Calculated properties

BaSrHfSnO₆ in P2/m, monoclinic by r2SCAN -> average bond length from Sn to its 6 closest atoms 2.058 angstrom, average bond length from Hf to its 6 closest atoms 2.062 angstrom
HfTi₂SnO₈ in Imm2, orthorhombic by r2SCAN -> average bond length from Sn to its 6 closest atoms 2.060 angstrom
Sn₂Pb₂SSe₂Te in Pmmm, orthorhombic by PBEsol -> average bond length from Sn to its 6 closest atoms 3.034 angstrom
HfSnGeSiO₈ in Pmmm, orthorhombic by PBEsol -> average bond length from Sn to its 6 closest atoms 2.023 angstrom
Hf₂SnGeO₈ in Immm, orthorhombic by LDA -> average bond length from Sn to its 6 closest atoms 2.059 angstrom
Sn4S3Se3Te2 in Pm by PBEsol -> average bond length from Sn to its 6 closest atoms 2.729 angstrom
HfSn₂S₂Se₄ in Cm, monoclinic by r²SCAN+D3(BJ) -> average bond length from Sn to its 6 closest atoms 2.653 angstrom, average bond length from Hf to its 6 closest atoms 2.656 angstrom
TiZr₂SnS₈ in C2/m, monoclinic by PBEsol -> average bond length from Sn to its 6 closest atoms 2.579 angstrom, average bond length from Zr to its 6 closest atoms 2.550 angstrom
Sn₂GeSiO₈ in C2/m, monoclinic by PBE -> average bond length from Sn to its 6 closest atoms 2.067 angstrom
Hf2ZrSnS8 in C2/m by PBE -> average bond length from Sn to its 6 closest atoms 2.607 angstrom, average bond length from Zr to its 6 closest atoms 2.584 angstrom
SnGeS₂Se₂ in P2₁/m, monoclinic by PBE+D3(BJ) -> average bond length from Sn to its 6 closest atoms 2.632 angstrom
BaSrTiSnO₆ in Pmmm, orthorhombic by LDA -> average bond length from Sn to its 6 closest atoms 2.019 angstrom
ordered SbSn₀.₇₅Ge₁.₂₅ in P2, monoclinic by PBEsol -> average bond length from Sn to its 6 closest atoms 2.919 angstrom, average bond length from Ge to its 6 closest atoms 2.922 angstrom
Hf₃SnSe₂S₆ in C2/m, monoclinic by r²SCAN+D3(BJ) -> average bond length from Sn to its 6 closest atoms 2.614 angstrom, average bond length from Hf to its 6 closest atoms 2.577 angstrom
Sn3SiO8 in C2/m by PBEsol -> average bond length from Sn to its 6 closest atoms 2.063 angstrom
SnGeSc₂In₂Se₈ in C222, orthorhombic by PBEsol -> average bond length from Sn to its 6 closest atoms 2.825 angstrom
ZrSnGeSiO8 in Pm by PBEsol -> average bond length from Sn to its 6 closest atoms 2.048 angstrom, average bond length from Zr to its 6 closest atoms 2.070 angstrom
HfSnO4 in P21/c by PBEsol -> average bond length from Sn to its 6 closest atoms 2.072 angstrom